DFT results

When the (110) surface of YTi2Co3 (P4/mmm, #123) (8.4 Å slab) is calculated with vdW-DF-C09 (remark: doubtful: it includes the strain energy of another functional's geometry), the surface energy is 2.04 J/m2.
When the (001) surface of Ca4IrZn (C2/c, #15) (11.0 Å slab) is calculated with MACE-MPA-0 (machine-learned potential), the surface energy is 0.61 J/m2.